Fe2Ni8Si in C2/m
functional: r2SCAN meta-GGA
Fe local moment: 3.05 Bohr magnetons
Si local moment: -0.03 Bohr magnetons